CHGNet 0.3.0 (machine-learned potential) predicts that NbMoPd in P4/nmm has a volume of 17 Å³ per atom.

r2SCAN predicts that Bi1 Na2 Te4 Y1 in P2/m (-1% (100) biaxial strain) has a volume of 32 Å³ per atom.

r2SCAN predicts that Au1 Zn1 in Pmma has a near-Fermi-level density of states (DOS, window half-width ≈ 0.4 eV) of 0.220 states/eV per atom, a direction-averaged Drude plasma frequency of 9.609 eV and a direction-averaged resistivity scaling figure of merit (ρ_0λ) of 8.302 10⁻¹⁶ Ω m².

PBEsol+D3(BJ)-ATM gives In1 S2 Sc1 in P6_3/mmc an elastic stiffness coefficient c33 of 129.8 GPa, an elastic stiffness coefficient c44 of 37.26 GPa, a Poisson's ratio (Voigt–Reuss–Hill average) of 0.234, a polycrystalline longitudinal sound velocity of 4.911 km s⁻¹, a polycrystalline shear wave velocity of 2.894 km s⁻¹ and a θ_D^el of 348.4 K.